cubic HfN2 (hafnium dinitride) in Pa-3, no. 205 | r2SCAN | shear modulus μ 116 GPa | Young's modulus 302 GPa
rhombohedral perovskite LaCuO3 | r2SCAN+U | shear modulus μ 70 GPa | Young's modulus 186 GPa
FeI in F-43m | r2SCAN+U+rVV10 | shear modulus μ 11 GPa | Young's modulus 30 GPa
tetragonal BaFeCo8Si4 in I4/mcm, no. 140 | r2SCAN | shear modulus μ 66 GPa | Young's modulus 173 GPa
monoclinic LaLuV2O6 in P21, no. 4 | r2SCAN+U | shear modulus μ 61 GPa | Young's modulus 166 GPa
C10H8 in P21/c | r2SCAN+rVV10 | shear modulus μ 6 GPa | Young's modulus 16 GPa
Sc3Rh3SiS2 in P-62m | r2SCAN | shear modulus μ 57 GPa | Young's modulus 153 GPa
tetragonal FeZn in P4/mmm, no. 123 | r2SCAN | shear modulus μ 56 GPa | Young's modulus 147 GPa